Simulation summary

crystal  space group  system  method  Si–Te nearest-neighbour bond length for charge +1 [Å]  displacement of Si from the lattice site in charge state +1 [Å]  Si–Te nearest-neighbour bond length for charge -1 [Å]  displacement of Si from the lattice site in charge state -1 [Å]
BiSbTe3  P2/m, No. 10  silicon replacing antimony (SiSb), an ordered alloy  DD-RSH-CAM  2.55  0.79  2.76  0.03